DFT results

formula  space group  functional  remark  result  experimental value
N$_{24}$NaSb$_6$Sc$_{27}$  P31m  DFT (PBEsol)  -  mean surface energy of the equilibrium shape 0.64 J/m²; share of the equilibrium shape on its main form of face 78 %; flatness of the equilibrium shape 6.76; elongation of the equilibrium shape 1; sphericity of the equilibrium shape 0.54; formation energy of a 5 nm particle -1.691 eV per atom  -
B$_{32}$CsN$_8$O$_8$Ti$_{28}$  P$\bar{6}$m2  r2SCAN+rVV10  -  mean surface energy of the equilibrium shape 0.78 J/m²; share of the equilibrium shape on its main form of face 80 %; flatness of the equilibrium shape 8.54; elongation of the equilibrium shape 1; sphericity of the equilibrium shape 0.49  -
Bi$_2$CaO$_6$  I4/m  DFT (r2SCAN)  with most of the surface rearranged  mean surface energy of the equilibrium shape 0.55 J/m²; share of the equilibrium shape on its main form of face 39 %; flatness of the equilibrium shape 1; elongation of the equilibrium shape 1.37; sphericity of the equilibrium shape 0.90; formation energy of a 5 nm particle -1.305 eV per atom  -
Ir  C2/m  DFT (r2SCAN)  -  mean surface energy of the equilibrium shape 1.97 J/m²; share of the equilibrium shape on its main form of face 36 %; flatness of the equilibrium shape 1.48; elongation of the equilibrium shape 1.11; sphericity of the equilibrium shape 0.87; formation energy of a 5 nm particle 0.496 eV per atom  -
B$_7$Cu$_3$O$_{12}$  F$\bar{4}$3c  r2SCAN+U  -  mean surface energy of the equilibrium shape 0.58 J/m²; share of the equilibrium shape on its main form of face 100 %; flatness of the equilibrium shape 1; elongation of the equilibrium shape 1; sphericity of the equilibrium shape 0.90; formation energy of a 5 nm particle -2.127 eV per atom  -
Bi₄AlMn₄  I4/m, #87  DFT (r2SCAN)  -  mean surface energy of the equilibrium shape 0.38 J/m²; share of the equilibrium shape on its main form of face 76 %; flatness of the equilibrium shape 1; elongation of the equilibrium shape 2.37; sphericity of the equilibrium shape 0.80; formation energy of a 5 nm particle 0.075 eV per atom  -
aluminium  Immm  DFT (r2SCAN)  -  mean surface energy of the equilibrium shape 0.82 J/m²; share of the equilibrium shape on its main form of face 48 %; flatness of the equilibrium shape 1.02; elongation of the equilibrium shape 1.25; sphericity of the equilibrium shape 0.91; formation energy of a 5 nm particle 0.167 eV per atom  Al (Fm-3m): mean surface energy 0.98 J/m² (solid-vapor surface)
B$_4$CsO$_6$  R$\bar{3}$  DFT (r2SCAN)  -  mean surface energy of the equilibrium shape 0.21 J/m²; share of the equilibrium shape on its main form of face 74 %; flatness of the equilibrium shape 2.8; elongation of the equilibrium shape 1; sphericity of the equilibrium shape 0.69; formation energy of a 5 nm particle -2.410 eV per atom  -
tetragonal zircon bismuth orthovanadate  -  DFT (r2SCAN)  -  mean surface energy of the equilibrium shape 0.42 J/m²; share of the equilibrium shape on its main form of face 46 %; flatness of the equilibrium shape 1; elongation of the equilibrium shape 1.19; sphericity of the equilibrium shape 0.89; formation energy of a 5 nm particle -2.065 eV per atom  -
BeK$_2$S$_4$Si  Fddd  DFT (r2SCAN)  -  mean surface energy of the equilibrium shape 0.21 J/m²; share of the equilibrium shape on its main form of face 45 %; flatness of the equilibrium shape 1.08; elongation of the equilibrium shape 3.68; sphericity of the equilibrium shape 0.75; formation energy of a 5 nm particle -1.229 eV per atom  -
B1 lead sulphide  -  r2SCAN+rVV10  -  mean surface energy of the equilibrium shape 0.43 J/m²; flatness of the equilibrium shape 1; elongation of the equilibrium shape 1; sphericity of the equilibrium shape 0.94; formation energy of a 5 nm particle -0.582 eV per atom  -
Hf  P4132  DFT (r2SCAN)  -  mean surface energy of the equilibrium shape 1.86 J/m²; flatness of the equilibrium shape 1; elongation of the equilibrium shape 1; sphericity of the equilibrium shape 0.99; formation energy of a 5 nm particle 0.464 eV per atom  -